Simulation summary

With DFT (PBEsol), we obtain for hcp Ru (space group P6<sub>3</sub>/mmc) ((0001) biaxial strain, ε<sub>∥</sub> = +2.25%, ε<sub>⊥</sub> = 0) (remark: without LO-TO splitting) a top optical phonon of 252 cm-1.
Calculations on GeSiO3 (space group Pm-3m) with DFT (PBEsol) yield an energy of formation of -1.85 eV/atom.